Compound	Symmetry	Case	Functional	Result
rock-salt NaCl	Fm-3m, no. 225	-1% [001] uniaxial strain	DFT-PBEsol	energy relative to the unstrained cell 0.554 meV/atom; uniaxial stress, positive in tension -0.567 GPa
K3CO3F	R-3c, no. 167	(10-10) in-plane biaxial strain of +2%	MACE-MPA-0 (machine-learned potential)	energy relative to the unstrained cell 1.754 meV/atom; mean in-plane stress, positive in tension 0.787 GPa
KInS2	R-3m	+1.5% biaxial strain in the (0001) plane, other dimensions held	MACE-MPA-0 (machine-learned potential)	energy relative to the unstrained cell 3.892 meV/atom; mean in-plane stress, positive in tension 1.635 GPa
wurtzite CdO	P6_3mc, no. 186	(11-20) in-plane biaxial strain of -2%	PET-OMat-S (machine-learned potential)	energy relative to the unstrained cell 3.422 meV/atom; mean in-plane stress, positive in tension -1.481 GPa
Hf2S3Se	P3m1, no. 156	strained +1.12% in shear between [0001] and [11-20]	MACE-MPA-0+D3(BJ) (machine-learned potential)	energy relative to the unstrained cell 0.060 meV/atom; shear stress 0.080 GPa
Y2CdP2Br2	R3m	+1.5% biaxial strain in the (0001) plane, other dimensions held	PET-MAD-S 1.6 (machine-learned potential)	energy relative to the unstrained cell 4.351 meV/atom; mean in-plane stress, positive in tension 1.540 GPa
anatase TiO2	I41/amd	-3% biaxial strain in the (100) plane	SevenNet-l3i5 (machine-learned potential)	energy relative to the unstrained cell 19.73 meV/atom; mean in-plane stress, positive in tension -9.715 GPa
GeSi2N4	Pm	+1.5% biaxial strain in the (001) plane	MACE-MPA-0 (machine-learned potential)	energy relative to the unstrained cell 6.068 meV/atom; mean in-plane stress, positive in tension 5.622 GPa
PbF2	Fm-3m, no. 225	strained +4.5% in shear between [110] and [001]	MACE-MPA-0 (machine-learned potential)	energy relative to the unstrained cell 2.502 meV/atom; shear stress 0.980 GPa
SnTi2O6	C2	+1.5% biaxial strain in the (001) plane, other dimensions held	DFT-PBEsol	energy relative to the unstrained cell 0.553 meV/atom; mean in-plane stress, positive in tension 0.334 GPa
high-temperature clinoenstatite (MgSiO3)	C2/c, no. 15	(001) in-plane biaxial strain of +1.5%	rigid-ion Morse (force field)	energy relative to the unstrained cell 2.133 meV/atom; mean in-plane stress, positive in tension 1.956 GPa
CdHgSSe	P3m1, no. 156	(0001) in-plane biaxial strain of -3%	optB88-vdW	energy relative to the unstrained cell 12.42 meV/atom; mean in-plane stress, positive in tension -2.325 GPa